Calculated properties

- amorphous In-Ga mixed oxide with a molar In-to-Ga ratio of 2:1, O atom (bonded to 2 In and 2 Ga; 3.57 Å from the defect) at an O vacancy holding one H (charge +1; as H on metal; the missing O was bonded to 2 In and 2 Ga; nearest metals Ga at 2.0 Å, In at 2.0 Å, In at 2.2 Å, Ga at 2.5 Å and Ga at 3.7 Å): HSE06 on r2SCAN geometries (remark: such values missed their lab check; a learned potential made the glass; the sign means little, as η is near 1) ¹⁷O quadrupole coupling C_Q (eQV_zz/h) 3.98 MHz
- amorphous mixed oxide of indium, gallium and zinc in the atomic proportions 1:4:1, O atom (bonded to 2 Ga and 1 Zn; 3.00 Å from the defect) (the lower in coupling of 2 such) at an O vacancy holding one H (charge +1; as H on metal; the missing O was bonded to 1 In, 2 Ga and 1 Zn; nearest metals Ga at 1.8 Å, In at 2.3 Å, Ga at 2.8 Å, Zn at 2.9 Å and Zn at 3.2 Å): r²SCAN (remark: such values missed their lab check; a learned potential made the glass) ¹⁷O quadrupole coupling C_Q (eQV_zz/h) 4.96 MHz, EFG tensor asymmetry 0.29
- amorphous Ga-Zn mixed oxide with a molar Ga-to-Zn ratio of 5:1, O atom (bonded to 1 Ga and 2 Zn; to 2 Ga and 1 Zn without the defect; 3.86 Å from the defect) at an O vacancy holding one H (charge +1; as H on metal; the missing O was bonded to 2 Ga and 1 Zn; nearest metals Ga at 2.0 Å, Ga at 2.0 Å, Zn at 2.6 Å, Ga at 3.1 Å and Ga at 3.3 Å): HSE06 on r2SCAN geometries (remark: such values missed their lab check; a learned potential made the glass) ¹⁷O quadrupole coupling C_Q (eQV_zz/h) 4.50 MHz
- amorphous mixed oxide of indium, gallium and zinc in the atomic proportions 3:2:1, O atom (bonded to 3 In at 2.00 to 2.07 Å), defect-free quenched configuration #5: HSE06 on r2SCAN geometries (remark: such values missed their lab check; a learned potential made the glass) ¹⁷O quadrupole coupling C_Q (eQV_zz/h) 6.22 MHz
- amorphous mixed oxide of indium, gallium and zinc in the atomic proportions 1:2:1, O atom (bonded to 2 Ga and 1 Zn; 3.63 Å from the defect) at interstitial H (charge -1; as a hydroxyl; nearest metals In at 2.5 Å, Zn at 2.6 Å, In at 2.7 Å, In at 2.7 Å and Zn at 2.8 Å): HSE06 on r2SCAN geometries (remark: such values missed their lab check; a learned potential made the glass; it may ionize in a larger cell; metals trap two of the electrons, and in HSE06 such forms are almost never as stable as charge +1; includes a lasting rearrangement of the glass) ¹⁷O quadrupole coupling C_Q (eQV_zz/h) 5.20 MHz
- amorphous In-Ga-Zn oxide (In:Ga:Zn = 2:1:3), O atom (bonded to 1 In, 1 Ga and 1 Zn at 1.85 to 2.10 Å), defect-free, quenched sample 7: r²SCAN (remark: such values missed their lab check; a learned potential made the glass) ¹⁷O quadrupole coupling C_Q (eQV_zz/h) 4.12 MHz, EFG tensor asymmetry 0.03
- amorphous In-Ga mixed oxide with a molar In-to-Ga ratio of 3:1, O atom (bonded to 4 In; 3.10 Å from the defect) at an O vacancy (charge +2; the missing O was bonded to 3 In; nearest metals In at 2.2 Å, In at 2.3 Å, In at 2.4 Å, Ga at 3.6 Å and Ga at 3.8 Å): LAK on r2SCAN geometries (remark: such values missed their lab check; a learned potential made the glass; includes a lasting rearrangement of the glass) ¹⁷O quadrupole coupling C_Q (eQV_zz/h) -0.85 MHz
- amorphous In-Zn mixed oxide with a molar In-to-Zn ratio of 1:5, O atom (bonded to 4 Zn at 1.89 to 1.98 Å), defect-free quenched configuration #4: HSE06 on r2SCAN geometries (remark: such values missed their lab check; a learned potential made the glass) ¹⁷O quadrupole coupling C_Q (eQV_zz/h) -2.28 MHz
- amorphous mixed oxide of indium, gallium and zinc in the atomic proportions 2:1:1, O atom (bonded to 3 In; 2.73 Å from the defect) at an O vacancy with one H 2.6 Å away (charge -1; as H on metal; the missing O was bonded to 3 In; the metals nearest to the vacant site are In at 1.7 Å, In at 1.8 Å, In at 2.3 Å, In at 3.1 Å and Ga at 3.4 Å): r²SCAN (remark: such values missed their lab check; a learned potential made the glass; it may ionize in a larger cell; metals trap two of the electrons, and in HSE06 such forms are almost never as stable as charge +1) ¹⁷O quadrupole coupling C_Q (eQV_zz/h) 2.65 MHz, EFG tensor asymmetry 0.21
- amorphous In-Zn mixed oxide with a molar In-to-Zn ratio of 1:3, O atom (of a hydroxyl; neighbours Zn at 1.99 Å (which has 4 O), Zn at 1.99 Å (4 O), Zn at 1.99 Å (4 O); H at 1.033 Å; 1.03 Å from the defect) at interstitial H (charge +1; as a hydroxyl; nearest metals Zn at 2.4 Å, Zn at 2.4 Å, Zn at 2.5 Å, Zn at 2.5 Å and In at 3.0 Å): HSE06 on r2SCAN geometries (remark: such values missed their lab check; a learned potential made the glass; includes a lasting rearrangement of the glass; the sign means little, as η is near 1) ¹⁷O quadrupole coupling C_Q (eQV_zz/h) 2.50 MHz, EFG tensor asymmetry 0.87
- amorphous Ga-Zn oxide (Ga:Zn = 1:5), O atom (bonded to 1 Ga and 3 Zn at 1.93 to 2.07 Å), defect-free, quenched sample 6: r²SCAN (remark: such values missed their lab check; a learned potential made the glass) ¹⁷O quadrupole coupling C_Q (eQV_zz/h) 2.43 MHz, EFG tensor asymmetry 0.31
- amorphous In-Ga mixed oxide with a molar In-to-Ga ratio of 1:1, O atom (bonded to 2 In and 1 Ga; 3.82 Å from the defect) at interstitial H (charge -1; as a hydroxyl; nearest metals Ga at 2.4 Å, Ga at 2.6 Å, Ga at 2.6 Å, In at 2.7 Å and In at 3.4 Å): r²SCAN (remark: such values missed their lab check; a learned potential made the glass; metals trap two of the electrons, and in HSE06 such forms are almost never as stable as charge +1) ¹⁷O quadrupole coupling C_Q (eQV_zz/h) 3.86 MHz, EFG tensor asymmetry 0.24